crystal  symmetry  theory  result
HfK4S4  P-1  r2SCAN+rVV10  electron effective mass m* 0.58 m₀
Zn2HgS3  Fdd2  r²SCAN  splitting of the top two valence bands 0.00 eV
Ag3CrS4  Pmn21  r²SCAN  average volume per atom 21.7 Å3/atom
IrTh2Br2  R-3m  r2SCAN+rVV10  6d-projected local density of states at the Fermi level per eV per thorium atom 0.84; 5f-projected local density of states at the Fermi level per eV per thorium atom 0.21; 5d-projected local density of states at the Fermi level per eV per iridium atom 0.065; 4p-projected local density of states at the Fermi level per eV per bromine atom 0.044
SnCo2Zr2  Cmmm  r²SCAN  G-modulus 60.9 GPa; Young's modulus 157 GPa; negative ratio of transverse to axial strain 0.29; D_calc 7.87 g/cc; bulk modulus of elasticity 121 GPa; A^U 0.34
Fe4MgLa  F-43m  r²SCAN  μ0M 1.11 T; Fermi-level spin polarization -46 %
BaScV2O8  P-3m1  HSE  computed band gap 0.00 eV
Sn2Rh8Ti  Immm  r²SCAN  ρλ product along the least favorable axis 25.2 ×10⁻¹⁶ Ω m²
Rb6CaO4  P63mc  r²SCAN  minimum calcium–oxygen bond distance d_min 2.23 Å; minimum rubidium–oxygen bond distance d_min 2.82 Å
HfGaAl6  Cmmm  r²SCAN  distance between nearest aluminum atoms 2.60 Å; minimum gallium–aluminum bond distance d_min 2.75 Å; minimum hafnium–aluminum bond distance d_min 2.78 Å
Pd3NiSb12  R-3  r2SCAN+rVV10  average Bader charge of Ni -0.23 e; average Bader charge of Pd -0.52 e; average Bader charge of Sb 0.15 e
Ag3Au4  Immm  r²SCAN  bulk modulus B 131 GPa